{"formula": "NbTaK2O6", "sg": "P4/mmm", "case": "Cl-for-O substitution (Cl_O) (next to 2 Ta), 8.33% Cl", "xc": "LAK", "remark": "doubtful", "net spin moment of the cell [μB]": 0.250, "largest spin moment on one atom [μB]": 0.072}
{"formula": "ordered Sc0.5In0.5N", "sg": "P4/nmm", "case": "neutral vacancy on the Sc sublattice (V_Sc), 32-atom cell", "xc": "PBEsol", "remark": "doubtful", "net spin moment of the cell [μB]": 1.034, "largest spin moment on one atom [μB]": 0.137}
{"formula": "chalcopyrite MgSiN2", "case": "neutral vacancy on the Mg sublattice (V_Mg), 32-atom cell", "xc": "PBEsol", "net spin moment of the cell [μB]": 2, "largest spin moment on one atom [μB]": 0.308}
{"formula": "HfZr3O8", "sg": "Amm2", "case": "neutral Li interstitial, 24-atom cell", "xc": "PBEsol", "net spin moment of the cell [μB]": 0.968, "largest spin moment on one atom [μB]": 0.135}
{"formula": "Zn2BeS3", "sg": "P3m1", "case": "In-for-Zn substitution (In_Zn) (site 2 of 2), 25% In", "xc": "LDA", "remark": "doubtful", "net spin moment of the cell [μB]": 0.125, "largest spin moment on one atom [μB]": 0.024}
{"formula": "ordered Ga0.75Al0.25Sb", "sg": "R3m", "case": "Ti-for-Ga substitution (Ti_Ga) (site 1 of 3), 1 in 12", "xc": "PBE", "net spin moment of the cell [μB]": 0.923, "largest spin moment on one atom [μB]": 0.723}
{"formula": "SnHf2SiO8", "sg": "I-4m2", "case": "In-for-Si substitution (In_Si), 1 in 4", "xc": "PBE", "net spin moment of the cell [μB]": 0.997, "largest spin moment on one atom [μB]": 0.117}
{"formula": "ordered MoS1.5Se0.5", "sg": "Imm2", "case": "Fe-for-Mo substitution (Fe_Mo) (next to 2 S and 4 Se), 1 in 8", "xc": "r²SCAN+rVV10", "net spin moment of the cell [μB]": 2, "largest spin moment on one atom [μB]": 2.418}
{"formula": "SnGe4SiN8", "sg": "C2/m", "case": "Ga substituting for Ge (4-fold site), 1 in 8", "xc": "PBEsol", "remark": "doubtful: the moment doesn't fit the electron count, so bands are partly filled on this k-mesh", "net spin moment of the cell [μB]": 0.862, "largest spin moment on one atom [μB]": 0.082}
{"formula": "β-Si3N4", "sg": "P63/m", "case": "C-for-N substitution (C_N) (site 1 of 2), 1 in 16", "xc": "PBEsol+D3(BJ)", "net spin moment of the cell [μB]": 1, "largest spin moment on one atom [μB]": 0.374}
{"formula": "MgZnO2", "sg": "R-3m", "case": "neutral Mg vacancy, under -1.5% of biaxial strain in the (0001) plane ({111} on the underlying cubic axes), 28-atom cell", "xc": "LDA", "net spin moment of the cell [μB]": 1.967, "largest spin moment on one atom [μB]": 0.198}
{"formula": "Zn3Hg2S2Se3", "sg": "Cm", "case": "Ga-for-Hg substitution (Ga_Hg) (next to 3 S and 1 Se), 1 in 6", "xc": "WC", "remark": "doubtful", "net spin moment of the cell [μB]": 0.001, "largest spin moment on one atom [μB]": 0.000}